Computed values

BeZnPb2As4 [P1] by DFT-PBEsol → energy difference ΔE with respect to the I-42m ordered configuration 13.17 meV/atom
Cu3AsSe4 [Pmm2] by PBEsol+D3(BJ) (remark: doubtful: it includes the strain energy of another functional's geometry) → energy difference ΔE with respect to the I-42m ordered configuration 50.98 meV/atom
Cu3SbTe4 [Pmm2], Amm2 ordering by DFT-r2SCAN (remark: doubtful: it includes the strain energy of another functional's geometry) → energy difference ΔE with respect to the I-42m ordered configuration 49.41 meV/atom
MgGa2SiAs4 [Ama2] by DFT-r2SCAN → energy difference ΔE with respect to the I-42m ordered configuration 42.23 meV/atom
ordered Cd0.25Hg0.75S [Pc] by DFT-r2SCAN → energy difference ΔE with respect to the I-42m ordered configuration -0.374 meV/atom
HgK2SiTe4 [P4_2/mcm], ordered P-42m structure with 0% unlike-atom pairs by r2SCAN+rVV10 (remark: doubtful: it includes the strain energy of another functional's geometry) → energy difference ΔE with respect to the I-42m ordered configuration 67.97 meV/atom
Be2CuScTe4 [C2] by DFT-r2SCAN → energy difference ΔE with respect to the I-42m ordered configuration -10.88 meV/atom
ordered Mg0.25Cd0.75Te [Amm2] by DFT-r2SCAN → energy difference ΔE with respect to the I-42m ordered configuration -0.008 meV/atom
CrS4Zn2 [Aem2] by BEEF-vdW (remark: doubtful: it includes the strain energy of another functional's geometry) → energy difference ΔE with respect to the I-42m ordered configuration 114.7 meV/atom
kesterite Ag2CdSe4Sn by DFT-HSE06 (remark: doubtful: it includes the strain energy of another functional's geometry) → energy difference ΔE with respect to the I-42m ordered configuration -7.516 meV/atom
AlCu2InSe4 [C2] by PET-OMat-S (machine-learned potential) → energy difference ΔE with respect to the I-42m ordered configuration 1.396 meV/atom
As4Cd2GeSn [Aem2] by TM (remark: doubtful: it includes the strain energy of another functional's geometry) → energy difference ΔE with respect to the I-42m ordered configuration -3.610 meV/atom
CuCd2ScTe4 [C2] by B3PW91 (remark: doubtful: it includes the strain energy of another functional's geometry) → energy difference ΔE with respect to the I-42m ordered configuration -1.055 meV/atom
ordered InAs0.25Sb0.75 [Pc] by optPBE-vdW (remark: doubtful: it includes the strain energy of another functional's geometry) → energy difference ΔE with respect to the I-42m ordered configuration 1.709 meV/atom
Ag2GeMgTe4 [C2] by PET-OMAD-S (machine-learned potential) → energy difference ΔE with respect to the I-42m ordered configuration -4.086 meV/atom
ordered Ir3Sn0.5Ge0.5 [P4_2/mcm] by MS1 (remark: doubtful: it includes the strain energy of another functional's geometry) → energy difference ΔE with respect to the I-42m ordered configuration 14.93 meV/atom